Calculated properties

DD-RSH-CAM run on zinc-blende aluminum phosphide, Sb(P) finished: nearest-neighbour Sb–Al distance, charge state +1 = 2.58 Å, Sb dopant offset from the lattice site at q = +1 = 0.07 Å